Computed values

At the DFT-PBEsol level, V3Cr4 (space group R-3) (-0.5% uniaxial strain along [0001]) shows an average DOS within approximately ±0.4 eV of the Fermi level of 0.855 states/eV per atom, an E_strain of 0.181 meV per atom and a σ_uniaxial (tensile > 0) of -0.873 GPa. According to BEEF-vdW, magnesium silicide (space group Pnma) (under uniaxial strain of -1.6% in the [001] direction) has an average DOS within approximately ±0.4 eV of the Fermi level of 0.201 states/eV per atom, an E_strain of 1.822 meV per atom and a σ_uniaxial (tensile > 0) of -1.920 GPa. According to DFT (LDA), La12Zn3Al (space group P4/mmm) has an average DOS within approximately ±0.4 eV of the Fermi level of 1.187 states/eV per atom. At the DFT-HSE06 level, orthorhombic dichromium boride (under uniaxial strain of +3% in the [100] direction) shows an average DOS within approximately ±0.4 eV of the Fermi level of 0.478 states/eV per atom, an E_strain of 12.09 meV per atom and a σ_uniaxial (tensile > 0) of 13.96 GPa. According to DFT-r2SCAN, Sc2Ni9Ga (space group P4/mmm) (+1.2% biaxial strain in the (001) plane) has an average DOS within approximately ±0.4 eV of the Fermi level of 0.617 states/eV per atom, an electron spin polarization in an energy window around E_F of -55.13 % and a maximum atom-resolved spin moment of 0.431 μB. According to DFT-PBEsol, In3Al3PSb5 (space group Pmm2) (on the lattice of In3Ga3PSb5) has an average DOS within approximately ±0.4 eV of the Fermi level of 0.404 states/eV per atom. According to SOGGA, NiAu8In5 (space group Amm2) has an average DOS within approximately ±0.4 eV of the Fermi level of 0.330 states/eV per atom. At the MVS level, MoPt4Se10 (space group C2/m) shows an average DOS within approximately ±0.4 eV of the Fermi level of 0.204 states/eV per atom, an electron spin polarization in an energy window around E_F of 55.94 % and a maximum atom-resolved spin moment of 2.072 μB.